| compound | space group | system | functional | total magnetic moment per atom [Bohr magnetons per atom] |
|---|---|---|---|---|
| monoclinic MoNbTi₂O₈ | C2/m, no. 12 | at 4 GPa | DFT-PBEsol | 0.13 |